DFT results

rev-vdW-DF2 predicts that PF adsorbed on Ni/Si-terminated NiSi(111) has a shortest interfacial P–Si bond, adsorbate P to surface Si of 2.35 angstrom, a shortest interfacial P–Ni bond, adsorbate P to surface Ni of 2.54 angstrom and a F–P bond length in the adsorbate of 1.64 angstrom.